First-principles data

Crystal & Theory & Remark & Electron injection barrier [eV] & Hole injection barrier [eV] \\
\hline
ZrNi/diamond(110) Schottky contact & r2SCAN with HSE06 band edges & this method failed its lab check & 4.30 & 0.99 \\